First-principles data

LDA predicts that PbSnSeS (C2, No. 5) (remark: doubtful: the cell and its end members may not have kept one structure) has a PbSnS2–PbSnSe2 mixing energy (Pmm2 endmembers as reference) of 6.799 meV atom⁻¹.
HSE predicts that Pb2Sn2Se3S (I4/mmm, No. 139) (remark: doubtful: it includes the strain energy of another functional's geometry) has a PbSnS2–PbSnSe2 mixing energy (Pmm2 endmembers as reference) of 3.491 meV atom⁻¹.